{"compound": "Si vacancy with added 4 H near the interface of SiO2 on the polar faces of 4H-SiC", "system": "at a depth of 0.7 Å in 4H-SiC, measured from interface 1 between its Si face (0001) and SiO₂", "method": "r2SCAN meta-GGA", "remark": "one site in one model; not checked against measurements", "binding energy (positive if bound) relative to 4 separate atoms of interstitial H 7.0 Å into the 4H-SiC (Fermi level at the CBM of 4H-SiC) [eV]": 9.03}